Calculations on H_i migration in AlN (wurtzite, 1- charge state) with HSE06 (remark: this method missed its lab check) yield a migration energy Em parallel to [0 0 1] of 1.84 eV.